According to rev-vdW-DF2, the band of the Ru-C stretch of CH2 bonded to C and Ru (mixed with the skeletal bend at C bonded to three C and Ru; 2 modes per cell) at the reacting site after the step O-H* + Ru(EtCp)(dmpd) → O-Ru(dmpd)* + EtCpH (dmpd = 2,4-dimethylpentadienyl) on (101)-oriented alpha-cristobalite SiO2 with 4.9 Q3 Si-OH surface sites per nm² (A_cell = 1.6 nm²) (remark: the product may have lower forms) has a mean length of the stretching bonds of 2.108 Å.